Simulation summary

compound	symmetry	system	theory	remark	result
tetragonal ScAgAu	I4mm	-	HSE	-	average DOS within approximately ±0.2 eV of the Fermi level 0.286 states/eV per atom; average Fermi velocity 6.741 10⁵ m/s; GH 48.28 GPa; Hill Young's modulus EH 126.2 GPa; elastic modulus C11 138.9 GPa; elastic modulus C12 105.2 GPa
PdAgO2	P63/mmc	-	LDA (VWN)	-	average DOS within approximately ±0.2 eV of the Fermi level 0.736 states/eV per atom
tetragonal AgCu2I4	I-4	-	GFN1-xTB (tight binding)	-	average DOS within approximately ±0.2 eV of the Fermi level 1.158 states/eV per atom; GH 8.66 GPa; Hill Young's modulus EH 22.18 GPa; elastic modulus C11 22.88 GPa; elastic modulus C12 12.64 GPa; elastic modulus C13 13.28 GPa
tetragonal YTi2Ge2	I4/mmm	-	GGA-PBEsol	-	average DOS within approximately ±0.2 eV of the Fermi level 1.008 states/eV per atom; GH 51.85 GPa; Hill Young's modulus EH 133.7 GPa; elastic modulus C11 139.3 GPa; elastic modulus C12 78.07 GPa; elastic modulus C13 78.10 GPa
cubic Mo6GaSb	Pm-3	-	DFT-LDA	-	average DOS within approximately ±0.2 eV of the Fermi level 0.475 states/eV per atom
tetragonal PdCuIn4	I422	-	SCAN+rVV10	doubtful	average DOS within approximately ±0.2 eV of the Fermi level 0.357 states/eV per atom
Lu2InSe	R-3m	on the lattice of Sc2InSe	MS-PBEl	-	average DOS within approximately ±0.2 eV of the Fermi level 0.407 states/eV per atom; average Fermi velocity 5.590 10⁵ m/s
kotulskite (PdTe)	P63/mmc	-	v2-sregTM	-	average DOS within approximately ±0.2 eV of the Fermi level 0.532 states/eV per atom; average Fermi velocity 5.606 10⁵ m/s
Rh2ZnAl	P4/mmm	-	GGA-PBEsol	-	average DOS within approximately ±0.2 eV of the Fermi level 0.277 states/eV per atom; average Fermi velocity 7.235 10⁵ m/s; GH 104.0 GPa; Hill Young's modulus EH 267.3 GPa; elastic modulus C11 325.5 GPa; elastic modulus C12 149.0 GPa
orthorhombic Zr5Sn	Cmmm	-	r²SCAN	doubtful: the average over energy may be far from the value at the Fermi level itself, and can even change the other way	average DOS within approximately ±0.2 eV of the Fermi level 0.996 states/eV per atom
trigonal CoPd2Si6	P-3m1	on the lattice of CoNi2Si6	GGA-PBEsol	-	average DOS within approximately ±0.2 eV of the Fermi level 0.144 states/eV per atom
tetragonal BaMg2In2	I4/mmm	on the lattice of BaMg2Au2	HSE12s	-	average DOS within approximately ±0.2 eV of the Fermi level 0.551 states/eV per atom
orthorhombic TaZr2W2Mo	Amm2	-	HSE	-	average DOS within approximately ±0.2 eV of the Fermi level 0.762 states/eV per atom
rhombohedral ordered In0.6Al0.4P0.8Sb0.2	R3m	-	GGA-PBEsol	-	average DOS within approximately ±0.2 eV of the Fermi level 0.081 states/eV per atom
rutile VO2	-	+2% uniaxial strain along [110]	GGA-PBEsol	-	average DOS within approximately ±0.2 eV of the Fermi level 0.526 states/eV per atom; spin polarization ratio near the Fermi energy 76.90 %; max. atomic spin moment ms 0.865 Bohr magnetons; strain energy 5.471 meV/atom; uniaxial stress (tension positive) 8.818 GPa
tetragonal Mg3Y	I4/mmm	-	optPBE-vdW	-	average DOS within approximately ±0.2 eV of the Fermi level 0.661 states/eV per atom